Computed values

crystal  system  theory  remark  result
bare (010)-oriented β-Ga2O3 surface  surface O atom (bonded to 4 Ga; 1.6 Å below the adsorbate-free surface's top heavy atom) beside reacted AsH3 (split into AsH2 (on Ga) and H (on O)), 0.73 nm⁻² coverage  r2SCAN+rVV10  the surface is metastable, as it has a lower form; other products may be lower  distance from O to its nearest bonded Ga neighbour 1.92 angstrom; longest O–Ga bond length 2.14 angstrom
aqueous [As(H3SiO4)2(OH)]  trigonal pyramidal, singlet, ligand bound by 2 O, protonated at O ×6; ligand, in any protonation state: silicate  ωB97M-V/SMD//B3LYP-D4 with no outer waters  -  intrinsic atomic orbital (IAO) charge of the As atom 1.44 e; mean IAO partial charge per coordinated H3SiO4 -0.52 e; partial charge on the hydroxide ligand from intrinsic atomic orbital analysis -0.41 e; most positive H atomic charge (IAO) 0.435 e
gaseous IrMe3  name: trimethyliridium  G0W0@ωB97X-D3(BJ)//ωB97X-D3(BJ)  not checked against measurements  electron binding energy of occupied level 7, numbered downward from the highest with degenerate levels taken together 21.9 eV
reaction of GeH3I with HI to form GeH2I2 and H2 in the gas phase  -  PW6B95-D3(BJ)//ωB97X-D3(BJ)  the same calculation in ωB97M-V missed its lab check on activation energies  activation enthalpy ΔH‡ at 298 K for the singlet pathway from isolated reactants 138.3 kJ/mol